* GaAs (F-43m), substitutional C on the Ga site at the As core of the Lomer edge dislocation, Burgers vector 1/2⟨110⟩, line along ⟨110⟩, glide plane (001), core structure: 5/7 ring, one defect per 16.0 Å of line: DFT-r2SCAN (remark: this method missed its lab check in Si; the clean dislocation would itself be charged; includes the potential of a charged line, which depends on the cell; the crystal between the cell's cores is strongly sheared) binding energy to the dislocation (positive if they attract, charge +1) 1.14 eV
* monoclinic HfO2 (P2_1/c), interstitial Rh atom, charge +2, spin 1/2, about Ci symmetry, nucleus: Hf with 7 O at 2.04 to 2.25 Å and 1 Rh at 2.57 Å, 2.57 Å from the atom with the most spin, mean of 2 alike: DFT-HSE06 net spin on the atom (in its Voronoi cell) -0.003 electrons, net d spin on the atom (in its PAW sphere) -0.003 electrons
* a-SiO2, surface OH number density = 4.1 per nm², etch step (*O)2Si(OH)2 + H2O(g) + H2O(g) → (*O)Si(OH)3 + *OH + H2O(g) (H2O breaking the Si-O back bond, with a second H2O as the proton's relay), at one SiO₄ unit with initial-state Si–O distances of 1.60, 1.63, 1.64 and 1.64 Å, lateral cell area 1.45 nm²: ωB97M-V//r²SCAN+rVV10 (remark: not checked against measurements; one patch of a glass that a learned potential made; one site of one small amorphous model; the surface is metastable, as it has a lower form) reaction energy (from the separated reactants to the separated products) -0.18 eV, reaction energy (from the separated reactants to the separated products, at the best site found) -0.44 eV, reaction energy (from the separated reactants to the adsorbed products, before desorption) -0.85 eV
* adsorbate-free Pt(111), reaction AlMe3 → AlMe2* + Me* (dissociative adsorption), in-plane supercell area 1.07 nm²: r²SCAN+rVV10 (remark: its electronic state is in doubt; other bonds change too) zero-point correction to the reaction energy (from the separated reactants to the product) 0.11 eV
* CH3CH2O adsorbed on Mo(110) precovered with 8.9 Cl per nm², 1.12 nm² cell: rev-vdW-DF2 (remark: the layer rearranges into a higher form than its reference, and a lower one may exist) shortest bond from adsorbate O to surface Mo 2.12 Å, longest C-H bond length within the adsorbate 1.10 Å, C-C bond length within the adsorbate 1.51 Å, C-O bond length within the adsorbate 1.47 Å
* adsorbed NH3 on Me-amd-precovered (2.5 nm⁻²) Ir(111), 1.61 nm² cell, Me-amd: N,N'-dimethylacetamidinate: rev-vdW-DF2 (remark: this method missed its lab check on clean surfaces; the clean surface's cell may differ in width) change in adsorption energy from the clean surface (positive if weaker) 0.49 eV
* MoO2Br2* → MoO2Br* + Br* on H-precovered, Si-terminated tetragonal MoSi2(112) (7.3 H/nm²), slab cell with a surface area of 1.24 nm²: rev-vdW-DF2 (remark: this method missed its lab check on clean surfaces' barriers; the surface itself rearranges; the layer rearranges into a higher form than its reference, and a lower one may exist; the saddle has no imaginary mode on a rigid slab) activation barrier from the adsorbed reactant 0.85 eV
* yttrium-doped wurtzite AlN (8.33% of cation sites), (0001) film, in-plane biaxial strain +3%, a single quasi-random Al44Y4N48 configuration, best (lowest) unconstrained path found for reversing P in 48 f.u.: DFT (LDA) (remark: not checked against measurements) switching barrier 61.8 meV per formula unit